We ran r2SCAN on TiMoGe4 in F222, orthorhombic and found that its formation energy from the elements is -0.2 eV per atom.

When Ti5WIn2 in I4/mmm is calculated with vdW-DF3-opt1, the formation energy from the elements is -0.2 eV per atom.

When Ca2Pt3Si in R-3m, rhombohedral is calculated with PBEsol, the formation energy from the elements is -1.0 eV per atom.

When ordered Zr0.5Ti0.5Zn2 in Pmmm, orthorhombic is calculated with r²SCAN+D3(BJ), the formation energy from the elements is -0.3 eV per atom.